First-principles data

Within scalar-relativistic MP2, an isolated pair of neutral S and Zr atoms (lowest electronic state found, relative to the separate atoms) (remark: not checked against measurements; less sure, as one determinant describes the pair poorly) is found to have an energy relative to the separated atoms at R = 1.1 Å of 74.64 eV and an energy relative to the separated atoms at R = 1.2 Å of 47.47 eV.
Within scalar-relativistic ωB97M-V, an isolated pair of neutral Sc and Rh atoms (lowest electronic state found, relative to the separate atoms) (remark: not checked against measurements) is found to have an energy relative to the separated atoms at R = 1.2 Å of 35.50 eV, an energy relative to the separated atoms at R = 1.3 Å of 19.25 eV, an energy relative to the separated atoms at R = 1.4 Å of 9.189 eV, an energy relative to the separated atoms at R = 1.5 Å of 3.117 eV, an energy relative to the separated atoms at R = 1.6 Å of -0.430 eV and an energy relative to the separated atoms at R = 1.8 Å of -3.413 eV.
the F–Mn pair (neutral atoms, isolated) (zero of energy at infinitely separated atoms, lowest electronic state obtained) was studied in scalar-relativistic r2SCAN (remark: not checked against measurements), where its energy relative to the separated atoms at R = 0.125 Å equals 10961.4 eV, its energy relative to the separated atoms at R = 0.15 Å equals 7948.0 eV, its energy relative to the separated atoms at R = 0.2 Å equals 4525.9 eV, its energy relative to the separated atoms at R = 0.25 Å equals 2805.4 eV, its energy relative to the separated atoms at R = 0.3 Å equals 1868.0 eV and its energy relative to the separated atoms at R = 0.35 Å equals 1309.5 eV.
Within scalar-relativistic r2SCAN, the B–V pair (neutral atoms, isolated) (zero of energy at infinitely separated atoms, lowest electronic state obtained) (remark: not checked against measurements) is found to have an energy relative to the separated atoms at R = 0.1 Å of 8467.3 eV, an energy relative to the separated atoms at R = 0.125 Å of 5947.0 eV, an energy relative to the separated atoms at R = 0.15 Å of 4387.1 eV, an energy relative to the separated atoms at R = 0.2 Å of 2588.1 eV, an energy relative to the separated atoms at R = 0.25 Å of 1622.5 eV and an energy relative to the separated atoms at R = 0.3 Å of 1066.6 eV.
Within scalar-relativistic MP2, the Ne–Sc pair (neutral atoms, isolated) (zero of energy at infinitely separated atoms, lowest electronic state obtained) (remark: not checked against measurements) is found to have an energy relative to the separated atoms at R = 0.4 Å of 966.7 eV, an energy relative to the separated atoms at R = 0.45 Å of 712.2 eV, an energy relative to the separated atoms at R = 0.5 Å of 519.1 eV, an energy relative to the separated atoms at R = 0.6 Å of 284.7 eV, an energy relative to the separated atoms at R = 0.7 Å of 167.4 eV and an energy relative to the separated atoms at R = 0.8 Å of 105.8 eV.
the H–Zn pair (neutral atoms, isolated) (zero of energy at infinitely separated atoms, lowest electronic state obtained) was studied in scalar-relativistic LDA (remark: not checked against measurements), where its energy relative to the separated atoms at R = 0.6 Å equals 36.04 eV, its energy relative to the separated atoms at R = 0.7 Å equals 21.15 eV, its energy relative to the separated atoms at R = 0.8 Å equals 12.35 eV, its energy relative to the separated atoms at R = 0.9 Å equals 6.922 eV, its energy relative to the separated atoms at R = 1 Å equals 3.535 eV and its energy relative to the separated atoms at R = 1.1 Å equals 1.432 eV.
the H–Bi pair (neutral atoms, isolated) (zero of energy at infinitely separated atoms, lowest electronic state obtained) was studied in scalar-relativistic ωB97M-V (remark: not checked against measurements), where its energy relative to the separated atoms at R = 0.3 Å equals 568.4 eV, its energy relative to the separated atoms at R = 0.35 Å equals 395.1 eV, its energy relative to the separated atoms at R = 0.4 Å equals 281.4 eV and its energy relative to the separated atoms at R = 0.45 Å equals 204.5 eV.
Within scalar-relativistic LDA, the Cs–Lu pair (neutral atoms, isolated) (zero of energy at infinitely separated atoms, lowest electronic state obtained) (remark: not checked against measurements) is found to have an energy relative to the separated atoms at R = 0.4 Å of 8357.1 eV, an energy relative to the separated atoms at R = 0.45 Å of 5746.5 eV, an energy relative to the separated atoms at R = 0.5 Å of 4085.0 eV, an energy relative to the separated atoms at R = 0.6 Å of 2218.6 eV, an energy relative to the separated atoms at R = 0.7 Å of 1259.6 eV and an energy relative to the separated atoms at R = 0.8 Å of 743.4 eV.